First-principles data

## In2O3 (C2/m)
DFT-r2SCAN results
hole effective mass along a direction 4° from [10−1]: 3.2 m0
hole effective mass along a direction 28° from [101]: 6.0 m0
hole effective mass along the b axis: 7.3 m0